First-principles data

compound; space group; system; functional; result; experiment
Ag₃Pt; Pm3̄m; under 2 GPa pressure; HSE06; lowest Γ-point phonon frequency excluding acoustic modes (imaginary reported as negative) 114.8 1/cm; -
MgLiCsO₂; C2/m; -; r2SCAN; lowest Γ-point phonon frequency excluding acoustic modes (imaginary reported as negative) 37.12 1/cm; -
MgSnO3; R32; -; PBEsol; "lowest Γ-point phonon frequency excluding acoustic modes (imaginary reported as negative) 193.9 1/cm; average lattice thermal conductivity at 300 K 11.69 W/(m·K); lattice thermal conductivity perpendicular to the c axis at 300 K 11.28 W/(m·K); lattice contribution to the c-axis thermal conductivity at 300 K 12.49 W/(m·K); isotopically pure lattice thermal conductivity κ_pure at 300 K, averaged over x, y and z 11.94 W/(m·K)"; MgSnO3 (phase not stated): thermal conductivity 0.0808 W/(cm K) (321.7 K, bulk density 5.18 g/cm3, water absorption 0.26%), thermal conductivity 0.0761 W/(cm K) (317.3 K, bulk density 5.18 g/cm3, water absorption 0.26%)
ZnCu₂Sc₃; P4/mmm; under uniaxial strain of +0.5% in the [110] direction; MACE-MPA-0 (machine-learned potential); lowest Γ-point phonon frequency excluding acoustic modes (imaginary reported as negative) 89.13 1/cm; -